Compound	Symmetry	Case	Theory	Remark	Result
rutile germanium oxide	P42/mnm	arsenic substitutional on germanium next to an arsenic substitutional on germanium (As_Ge–As_Ge), in its lowest form at each charge	r²SCAN	not checked against measurements	lowest principal value of the elastic dipole (positive if it expands the crystal) (charge 0) 10.2 eV; middle principal value of the elastic dipole (positive if it expands the crystal) (charge 0) 15.6 eV; highest principal value of the elastic dipole (positive if it expands the crystal) (charge 0) 21.8 eV
ZrSiO4	I41/amd	F on O's site next to P on Si's site, in its lowest form at each charge	HSE	not checked against measurements	lowest principal value of the elastic dipole (positive if it expands the crystal) (charge 0) 0.6 eV; middle principal value of the elastic dipole (positive if it expands the crystal) (charge 0) 2.9 eV; highest principal value of the elastic dipole (positive if it expands the crystal) (charge 0) 8.5 eV
zinc-blende gallium(III) arsenide	-	arsenic on the gallium site next to a beryllium substitutional on gallium (As_Ga–Be_Ga), in its lowest form at each charge	DD-r2SCAN	-	lowest principal value of the elastic dipole (positive if it expands the crystal) (charge +1, Fermi level at the valence band top) -3.8 eV; middle principal value of the elastic dipole (positive if it expands the crystal) (charge +1, Fermi level at the valence band top) -3.7 eV; highest principal value of the elastic dipole (positive if it expands the crystal) (charge +1, Fermi level at the valence band top) -3.3 eV
alpha-Al2O3	R-3c	Y on Al's site next to a vacancy of O, in its lowest form at each charge	HSE	not checked against measurements	lowest principal value of the elastic dipole (positive if it expands the crystal) (charge +2, Fermi level at the valence band top) 9.3 eV; middle principal value of the elastic dipole (positive if it expands the crystal) (charge +2, Fermi level at the valence band top) 13.7 eV; highest principal value of the elastic dipole (positive if it expands the crystal) (charge +2, Fermi level at the valence band top) 35.5 eV
wurtzite gallium(III) nitride	-	boron substitutional on gallium next to a vacant gallium site (B_Ga–Va_Ga), in its lowest form at each charge	DD-r2SCAN	not checked against measurements	lowest principal value of the elastic dipole (positive if it expands the crystal) (charge -2, Fermi level at the valence band top) -15.5 eV; middle principal value of the elastic dipole (positive if it expands the crystal) (charge -2, Fermi level at the valence band top) -10.2 eV; highest principal value of the elastic dipole (positive if it expands the crystal) (charge -2, Fermi level at the valence band top) -9.8 eV
α-quartz SiO2	P3221	Al on Si's site next to S on O's site, in its lowest form at each charge	HSE	not checked against measurements	lowest principal value of the elastic dipole (positive if it expands the crystal) (charge -1, Fermi level at the valence band top) 2.0 eV; middle principal value of the elastic dipole (positive if it expands the crystal) (charge -1, Fermi level at the valence band top) 4.8 eV; highest principal value of the elastic dipole (positive if it expands the crystal) (charge -1, Fermi level at the valence band top) 11.4 eV
diamond cubic elemental silicon	-	substitutional gold impurity next to a substitutional sulfur impurity (Au_Si–S_Si), in its lowest form at each charge	DD-r2SCAN	the spin is unsure	lowest principal value of the elastic dipole (positive if it expands the crystal) (charge +1, Fermi level at the valence band top) -0.8 eV; middle principal value of the elastic dipole (positive if it expands the crystal) (charge +1, Fermi level at the valence band top) -0.8 eV; highest principal value of the elastic dipole (positive if it expands the crystal) (charge +1, Fermi level at the valence band top) 7.6 eV
bixbyite yttrium(III) oxide	-	aluminum substitutional on yttrium next to a fluorine substitutional on oxygen (Al_Y–F_O), in its lowest form at each charge	DD-r2SCAN	not checked against measurements	lowest principal value of the elastic dipole (positive if it expands the crystal) (charge -1, Fermi level at the valence band top) -4.6 eV; middle principal value of the elastic dipole (positive if it expands the crystal) (charge -1, Fermi level at the valence band top) -1.9 eV; highest principal value of the elastic dipole (positive if it expands the crystal) (charge -1, Fermi level at the valence band top) 11.0 eV
anatase titania	I41/amd	sulfur substitutional on oxygen next to a vacant oxygen site (S_O–Va_O), in the lowest form on its migration path	HSE	a rival form or path lies close; not checked against measurements	lowest principal value of the elastic dipole (positive if it expands the crystal) (charge +2, Fermi level at the valence band top) 12.9 eV; middle principal value of the elastic dipole (positive if it expands the crystal) (charge +2, Fermi level at the valence band top) 17.3 eV; highest principal value of the elastic dipole (positive if it expands the crystal) (charge +2, Fermi level at the valence band top) 21.6 eV
Si2N2O	Cmc21	B on Si's site next to P on Si's site, in its lowest form at each charge	HSE	the pair may not be bound; not checked against measurements	lowest principal value of the elastic dipole (positive if it expands the crystal) (charge -2, Fermi level at the valence band top) -8.7 eV; middle principal value of the elastic dipole (positive if it expands the crystal) (charge -2, Fermi level at the valence band top) 0.5 eV; highest principal value of the elastic dipole (positive if it expands the crystal) (charge -2, Fermi level at the valence band top) 7.4 eV
wurtzite aluminium nitride	-	boron substitutional on aluminum next to a calcium substitutional on aluminum (B_Al–Ca_Al), in its lowest form at each charge	r²SCAN	not checked against measurements	lowest principal value of the elastic dipole (positive if it expands the crystal) (charge -1, Fermi level at the valence band top) -4.3 eV; middle principal value of the elastic dipole (positive if it expands the crystal) (charge -1, Fermi level at the valence band top) 8.4 eV; highest principal value of the elastic dipole (positive if it expands the crystal) (charge -1, Fermi level at the valence band top) 23.3 eV
tetragonal rutile stannic oxide	-	technetium substitutional on tin (Tc_Sn), in its lowest form at each charge	r²SCAN	the supercell may bias an open shell's anisotropy; not checked against measurements	lowest principal value of the elastic dipole (positive if it expands the crystal) (charge +2, Fermi level at the valence band top) -10.3 eV; middle principal value of the elastic dipole (positive if it expands the crystal) (charge +2, Fermi level at the valence band top) -5.0 eV; highest principal value of the elastic dipole (positive if it expands the crystal) (charge +2, Fermi level at the valence band top) -3.7 eV